{"compound": "OH-terminated amorphous SiO2 (4.1 OH nm⁻²)", "system": "reaction O-[C3H9Si]* + MoO2Cl2 → O-MoO2Cl* + [C3H9Si]Cl at a full inhibitor layer of (diethylamino)trimethylsilane (bound by SiMe3(NEt2) + H* → SiC3H9* + C4H11N; 2.8 per nm²), less one molecule per cell,, 1.45 nm² cell, gas at 10 Pa", "method": "transition-state theory on rev-vdW-DF2//r2SCAN+rVV10", "remark": "not checked against measurements; one patch of a glass that a learned potential made; the slab has a lower form; with estimated vibrations", "log10 of the first-order rate constant for reaction of the adsorbed species, in s⁻¹, at 400 °C": 1.2}